First-principles data

| formula | system | functional | remark | transition-state energy relative to the adsorbed reactant [eV] | reverse activation barrier from the separately adsorbed products [eV] | ΔΔE_TS (covered − clean, each vs. gas phase) [eV] |
|---|---|---|---|---|---|---|
| elementary step HCHO* → CH2* + O* on PF3-covered Rh(111) with 3.0 preadsorbed PF3 per nm² | 1.01 nm² cell | r²SCAN+rVV10//rev-vdW-DF2 | the same calculation in rev-vdW-DF2 missed its lab check on clean surfaces' barriers; the slab's lower magnetic state isn't used | 1.12 | 1.46 | -0.04 |